RaThO3 (space group Pm-3m); r2SCAN+rVV10; modulus of rigidity 57 GPa; Young modulus 147 GPa